Calculated properties

At the RPA@r2SCAN level, HfPdAgSn (F-43m) shows a formation energy of -0.3 eV per atom.

At the MACE-MPA-0 (machine-learned potential) level, ZrVCr4 (F-43m) shows a formation energy of 0.0 eV per atom.

According to r2SCAN, Sc2AsO2 (I4/mmm, tetragonal) has a density of states within about 0.2 eV of the Fermi level of 0.127 states/eV per atom.

According to PBEsol, Mg2PtO4 (Pbam) has a lowest optical phonon at the zone centre (negative if imaginary) of 87.56 cm⁻¹, a mean electronic relative permittivity of 5.090 and a long-wavelength refractive index (mean over directions) of 2.256.

At the PET-OMat-S (machine-learned potential) level, ordered Mg0.75Cd0.25S (Cmmm, orthorhombic) shows a mean lattice thermal conductivity at 300 K of 3.746 W/(m K) and a mean lattice thermal conductivity at 300 K with a single isotope of each element of 3.783 W/(m K).

At the PBEsol level, Hg2Zn4Se4TeS (Cm, monoclinic) (remark: without LO-TO splitting) shows a highest zone-center phonon frequency of 266 cm⁻¹.

At the r2SCAN level, ZnCo4Zr3 (R-3m, rhombohedral) shows a net magnetic moment of 0.3 μB per atom.

At the PET-MAD-S 1.6 (machine-learned potential) level, ZnPd7 (Fm-3m, cubic) (remark: without LO-TO splitting) shows a highest zone-center phonon frequency of 242 cm⁻¹.

At the HSE06 level, TaNaK2O8 (I-42m, tetragonal) shows a calculated smallest direct gap of 5.412 eV.

At the r2SCAN level, InK2F5 (P4/mmm, tetragonal) (remark: doubtful) shows a hole mass (harmonic mean over directions) of 3.723 m_e.

At the LAK level, ZnCu2Ti3 (P4/mmm, tetragonal) shows a density of states within about 0.2 eV of the Fermi level of 0.574 states/eV per atom, a spin polarisation near the Fermi level of -10.26 % and a largest spin moment on one atom of 0.710 μB.

According to SCAN+rVV10, SbSeI (P63mc) has a mean electron effective mass of 1.70 electron masses.

At the HSE06 level, Al3PdCo2 (P4/mmm, tetragonal) shows a lowest optical phonon at the zone centre (negative if imaginary) of 98.85 cm⁻¹.

According to PET-OMat-S+D3(BJ) (machine-learned potential), In2Te2BrI (Cm, monoclinic) has a lowest optical phonon at the zone centre (negative if imaginary) of 20.61 cm⁻¹.

At the HSE06 level, rock-salt ScS (uniaxial strain ∥ [001]: -0.75%) (remark: without LO-TO splitting) shows a highest zone-center phonon frequency of 344 cm⁻¹.

At the DD-r2SCANH level, AlSc2GaN4 (Cm, monoclinic) shows a calculated band gap of 2.3 eV.

At the r2SCAN level, Zr2CN4 (P-3m1, trigonal) shows a formation energy of -1.3 eV per atom.

According to LDA, LuSb2O4Cl (P4/mmm) (+0.8% biaxial strain in the (100) plane) has a calculated band gap of 0.8 eV.

At the r2SCAN+SOC level, BaPbNb2O6 (Fm-3m) (at 7.5 GPa) shows a density of states within about 0.2 eV of the Fermi level of 0.372 states/eV per atom.

At the LDA level, VAu3Te4 (P-43m, cubic) (remark: without LO-TO splitting) shows a highest zone-center phonon frequency of 241 cm⁻¹.

At the PET-OMat-S (machine-learned potential) level, RuHf2N (Immm, orthorhombic) shows a formation energy of -0.6 eV per atom.

According to LDA, Pb5SSe3Te (R3m, rhombohedral) has a formation energy of -0.5 eV per atom.

According to HSE06, Mg4ZnCdS6 (C2/m) (remark: doubtful) has a mean electron effective mass of 0.32 electron masses.

According to PBEsol, Ga3InSb2As2 (R3m, rhombohedral) has a lowest optical phonon at the zone centre (negative if imaginary) of 34.62 cm⁻¹, a mean lattice thermal conductivity at 300 K of 13.20 W/(m K), a lattice thermal conductivity across the c axis at 300 K of 14.34 W/(m K) and a mean lattice thermal conductivity at 300 K with a single isotope of each element of 13.35 W/(m K).